First-principles data

| compound | space group | system | method | DOS within ~0.2 eV of E_F [states/eV per atom] | mean Fermi velocity ⟨v_F⟩ [10⁵ m/s] |
|---|---|---|---|---|---|
| B2 cobalt aluminide | Pm-3m | - | PW91 | 0.453 | 3.081 |
| ScAu2Al intermetallic | Fm-3m | cell parameters taken from ScAu2In | DFT (LDA) | 0.463 | 7.019 |